cubic Ti8C3N4 in P4332, no. 212 | GGA-PBEsol | ρ(300 K) for 8 nm × 8 nm wire 125.0 uOhm cm